DFT results

1. orthorhombic CdSbAs in I2_12_12_1, (121) slab: r2SCAN surface energy per unit area 0.45 J m-2
2. hexagonal TlCo4NbO7 in P6_3mc: r2SCAN+U shear modulus 39 GPa, elastic modulus 108 GPa